First-principles data

HfSnSi2O8 (I-4m2)
functional: PBE
lattice constant a: 6.621 Å
lattice constant c: 6.055 Å

PtPdSi2 (Pmc21)
functional: LDA
lattice constant a: 3.536 Å
lattice constant b: 5.933 Å
lattice constant c: 5.510 Å
density: 10.28 g/cm³
mean distance to the nearest neighbour: 2.406 Å
shortest distance between two atoms: 2.392 Å

zinc-blende GaP (F-43m)
functional: r²SCAN
lattice constant a: 5.449 Å
density: 4.135 g/cm³
mean distance to the nearest neighbour: 2.359 Å
shortest distance between two atoms: 2.359 Å
measured: a = 5.45 Å (zincblende, table headed low temperature), density = 4.13 g/cm³ (zincblende, 300 K)

Si2CGe (P-4m2, No. 115)
functional: PBEsol
lattice constant a: 3.411 Å
lattice constant c: 5.114 Å

Sc2AsPO8 (I-4m2, No. 119)
functional: r²SCAN
lattice constant a: 6.679 Å
lattice constant c: 5.969 Å

Ga3AlO6 (Cm), Zn substituting for Ga (site 2 of 3), 16.7% Zn
functional: PBEsol
lattice constant a: 12.33 Å
lattice constant b: 3.028 Å
lattice constant c: 5.755 Å
mean distance from the doped site to its 6 nearest neighbours: 2.068 Å
change in volume per atom: 1.116 %

Mo2SeTe3 (P3m1, No. 156), Bi incorporated on the Se sublattice, substitution level 1/4
functional: rev-vdW-DF2
lattice constant a: 3.505 Å
lattice constant c: 13.72 Å
mean distance from the doped site to its 3 nearest neighbours: 2.827 Å
change in volume per atom: 1.136 %

Al5GaNP2As3 (Cm, No. 8)
functional: r²SCAN
lattice constant a: 14.14 Å
lattice constant b: 3.842 Å
lattice constant c: 9.076 Å